Calculated properties

hybrid DFT (HSE06) gives the barium strontium gold oxide Ba2Sr3Au2O8 [Fmm2, No. 42] an energy of mixing ΔE_mix (reference states: Ba5Au2O8 and Sr5Au2O8, both in space group I4/mmm) of -2.232 meV atom⁻¹.
hybrid DFT (HSE06) predicts that the barium strontium gold oxide BaSr4Au2O8 [I4/mmm, No. 139] has an energy of mixing ΔE_mix (reference states: Ba5Au2O8 and Sr5Au2O8, both in space group I4/mmm) of -8.857 meV atom⁻¹.